Calculated properties

Within BEEF-vdW on rev-vdW-DF2 geometries, an ordered monolayer of the alkene C12H7F17 (Si-H* + R-CH=CH2 → Si-CH2CH2R*, R = 1H,1H,2H,2H-perfluorodecyl) on H-terminated Si(111) (one H per surface Si atom) (2.23 molecules per nm², 2 per cell) (remark: not checked against measurements) is found to have a reaction energy per molecule relative to the uncoated surface and gas-phase molecules (negative = favorable) of -2.04 eV. An O atom (bonded to H and C, and to Co of the surface) of intact adsorbed iPrOH on bare Co(0001) (coverage 1.19 per nm²) was studied in r²SCAN ΔSCF on r²SCAN+rVV10 geometries (remark: not checked against measurements), where its initial-state part of the O 1s shift (relative to O bonded to H and C in gaseous iPrOH, after adding the adsorbate-free surface's work function) equals 2.28 eV. Within ωB97M-V//ωB97X-D3(BJ), the electron-impact fragmentation of SiCl(OH) gas into the cation Si(OH)⁺ and the atomic anion Cl⁻ (remark: not checked against measurements) is found to have a thermochemical reaction threshold ΔE(0 K) of 7.58 eV. Interstitial chlorine in Al2Sc intermetallic (Fd-3m, no. 227) was studied in PBEsol + defect scattering theory (remark: not checked against measurements), where its specific residual resistivity (dilute limit) equals 32.8 μΩ cm per at.%. wurtzite Ga0.75Sc0.25N with La on 12.5% of the cation sites (stress-free, one quasi-random Ga30Sc12La6N48 cell) was studied in r²SCAN+rVV10, where its mean Z*_⊥(N), perpendicular to c equals -2.96 e and its mean Z*_zz of N (z ∥ c) equals -3.12 e. Within HSE06, interstitial Si inside the layer in free-standing monolayer 2H-WS2 (remark: the same atoms are lower as another defect; such values missed their lab check) is found to have an E(0/+1) - E_VBM of 0.45 eV, an E_CBM - E(0/+1) of 1.92 eV and an absolute (+1/0) transition level (vacuum level = 0) of -5.67 eV. the gas-phase reaction SiH3(OH) → SiH2 + H2O was studied in transition-state theory on CCSD(T)//PBE0-D3(BJ) (remark: not checked against measurements), where its log10 k∞ (s⁻¹) at 200 °C equals -23.7, its log10 k∞ (s⁻¹) at 300 °C equals -17.2 and its log10 k∞ (s⁻¹) at 400 °C equals -12.6. Within r²SCAN, wurtzite GaN alloyed with Y at 4.17% of the cation sites (stress-free, one quasi-random Ga46Y2N48 cell) (remark: not checked against measurements) is found to have a longitudinal sound velocity v_33^D of 7.84 km/s. Within r²SCAN ΔSCF, an O atom (neighbours Ga at 1.83 Å (which has 4 O), Zn at 1.97 Å (4 O), Zn at 2.04 Å (4 O), In at 2.41 Å (5 O); 2.52 Å from the defect) at interstitial H (charge -1; as H on metal; nearest metals In at 1.9 Å, Zn at 2.1 Å, Ga at 2.1 Å, Zn at 2.3 Å and In at 3.1 Å) in InGaZnO4 in the amorphous state (remark: not checked against measurements; a learned potential made the glass; usually not the lowest form at this charge; without the cell's charged background, about 0.2 eV higher per unit of positive charge) is found to have a ΔBE(O 1s) relative to the O mean in the defect-free film of 0.14 eV. rutile TiO2 with 4 Ga for Ti and 4 Ta for Ti in 8 formula units (lowest arrangement found, stress-free, space group P-421m, the ideal rutile cell's axes a ≤ b, single domain at 0 K and fixed strain) was studied in GGA-PBEsol (remark: the same calculation in r2SCAN+rVV10 missed its lab check; undoped rutile TiO2 comes out much too soft), where its dielectric constant along b between fields of ±1 MV/cm equals 36.2, its b-axis polarisation at 1 MV/cm relative to zero field equals 3.12 μC/cm2 and its energy-storage density W at E = 1 MV/cm (E ∥ b) equals 1.55 J/cm³. The reaction Al* + 3 F* + 2 SiCl4(g) → Al vacancy + AlFCl2(g) + 2 SiFCl3(g) at a top Al atom (originally bonded to 4 F and 2 O) on AlOF (amorphous) (in a rebuilt form of the surface, 1.39 nm² cell) was studied in RPBE//r²SCAN+rVV10 (remark: r2SCAN+rVV10 missed its lab check on which materials etch; one site of one small amorphous model), where its ΔE_overall per atom removed equals 2.52 eV. the gas-phase reaction MoCl4(PMe3)2 → MoCl3(PMe3)2 + Cl was studied in PBE0-D3(BJ), where its BDE at 298 K equals 312.1 kJ/mol and its reaction entropy at 298 K and 1 bar equals 135 J/(mol K). Within HSE06 on r²SCAN+rVV10 geometries, wurtzite GaN alloyed with Y at 33.3% of the cation sites (stress-free, one quasi-random Ga32Y16N48 cell, uniform polarization reversal through the layered hexagonal structure) (remark: not checked against measurements) is found to have a polarisation switching barrier of 252.6 meV per formula unit. Within B2GP-PLYP-D3(BJ)//ωB97X-D3(BJ), the AlH⁻ + NH3 channel of dissociative attachment to AlH(NH3) in the gas phase (remark: not checked against measurements) is found to have a thermochemical reaction threshold ΔE(0 K) of 0.38 eV. Within scalar-relativistic CCSD(T), the Zr + In system (two neutral atoms in free space) (lowest electronic state found, head-on collision, by centre-of-mass energy) (remark: not checked against measurements; less sure, as one determinant describes the pair poorly) is found to have a classical turning point at 10 eV of 1.795 angstrom. an isolated slab with 6 metal-atom layers built from bulk ferroelectric Pca21 HfO2 in the (010) orientation (polar axis c, at +1.5% biaxial strain, bare) was studied in LDA on r²SCAN+rVV10 geometries (remark: not checked against measurements), where its energy of the corresponding bulk at the same strain with respect to unstrained monoclinic (P21/c) bulk equals 87.8 meV per cation. V substituting for Ru in amorphous Ru50Ta50 (mean over sites) was studied in RPBE on r²SCAN geometries (remark: not checked against measurements; a learned potential made the glass; only 1 site gave a value; sites were chosen for an easy hop of the host's atom), where its solute–vacancy binding energy for an adjacent Ru vacancy (positive = attraction) equals -0.24 eV and its vacancy exchange barrier with a neighboring Ru vacancy equals 0.84 eV. Within ωB97X-D3(BJ), gaseous c-C5HF7⁻ (doublet, anion of: 1,3,3,4,4,5,5-heptafluorocyclopentene) is found to have a minimum bond length d_min(C–C) of 1.427 angstrom, a max. bond length d(C-C) of 1.556 angstrom, a C-H bond distance of 1.091 angstrom, a shortest C–F bond length of 1.362 angstrom and a maximum C–F bond length of 1.417 angstrom. Within transition-state theory on HSE06-D3(BJ)//r²SCAN+rVV10, the reaction MoO2Br2 → MoO2Br2* (in which the surface's N-H bond parts) on AlN(0001) with 0.75 ML NH2 + 0.25 ML NH3 on the surface Al atoms (1.00 nm² cell, gas at 10 Pa) (remark: r2SCAN+rVV10 missed its lab check on sticking probabilities; includes a surface proton's move; the polar slab has an unscreened field; with estimated vibrations) is found to have a log10 of the forward rate constant from the adsorbed state (s⁻¹) at 250 °C of 5.5. Within ωB97M-V/SMD//B3LYP-D4, the cleavage of the Si–O bond by aqueous HF2⁻ in the Si(OH)3-OSiH3 cluster model of SiO2 (1 further explicit water, etchant at 1 mol/L, associative path) (remark: this method missed its lab check; with so few waters the separated reactants lie too high, so the etchant seems too reactive) is found to have a Gibbs free energy of the reactant complex relative to the separated reactants at 25 °C of 6.3 kJ/mol, a free energy of the Si–F bond-forming transition state TS1 relative to the isolated reactants at 25 °C of 35.3 kJ/mol, a ΔG of the adduct intermediate with respect to the separate reactants at 25 °C of 22.0 kJ/mol, a G(TS2) − G(separated reactants) for Si–O bond breaking with H transfer at 25 °C of 38.4 kJ/mol and a Gibbs free energy of the product complex relative to the separated reactants at 25 °C of 9.1 kJ/mol. Within ωB97X-D3(BJ), gaseous AsMe (name: methylarsenic) is found to have a stockholder (Hirshfeld) charge on As of 0.05 e, a total Hirshfeld charge of the methyl group of -0.05 e, a Hirshfeld spin population on the As atom of 1.84 and a spin population on the CH₃ ligand from Hirshfeld analysis of 0.16. Within r²SCAN with HSE06 band edges, substitutional fluorine on the oxygen site in alpha-beryllium oxide (remark: the carriers may be the host's own; the host's gap may be too narrow; the carriers probably lie mostly on the host's atoms; this method missed its lab check) is found to have an E(-1/+1) - E_VBM of 7.98 eV and an E_CBM - E(-1/+1) of 1.59 eV. Within PBEsol at r²SCAN's lattice, substitutional boron on the indium site in indium phosphide (charge 0, Td symmetry, local vibrational mode: the highest of 2, 3-fold degenerate) is found to have a harmonic frequency calculated in the 64-atom host supercell with one k-point of 496 cm⁻¹. A substrate-free layer, 0.9 nm thick, parallel to the (0001) plane of palladium silicide (P-62m, no. 189) (5 atomic layers, both faces Pd/Si-terminated and cut 1.75 Å above the next Pd/Si layer) was studied in RPBE on rescaled r²SCAN geometries, where its density of states at the Fermi level equals 0.199 states/(eV atom).